Crystal & Symmetry & Functional & Remark & Result \\
\hline
LiAg$_3$TiSe$_4$ & P$\bar{4}$3m, #215 & PBEsol & without LO-TO splitting & maximum zone-center phonon frequency (no LO-TO splitting) 293 cm-1 \\
HfTi$_2$AlB & P4/mmm, #123 & BEEF-vdW & - & E$_{form}$ -0.4 eV/atom \\